First-principles data

compound & symmetry & system & theory & remark & result \\
\hline
Mo4YN5 & No. 123 & v_{N}^{×} (4-fold site), supercell size: 30 atoms & DFT (PBEsol) & - & density of states within about 0.4 eV of the Fermi level 0.632 states/eV per atom \\
Hf3CN2 (10-10) & No. 182 & 9.4 Å thin film & DFT (r2SCAN) & doubtful: it includes the strain energy of another functional's geometry & surface energy 3.27 J/m2 \\
Bi2Sn3 (0001) & No. 164 & 14.0 Å thin film & DFT (PBE) & - & mean distance to the nearest neighbour 3.139 Å; distance between the film's outermost nuclei 10.21 Å; shortest distance between two atoms 3.089 Å \\
FeB-type TiSi & Pnma & - & PW91 & - & density of states within about 0.2 eV of the Fermi level 0.297 states/eV per atom \\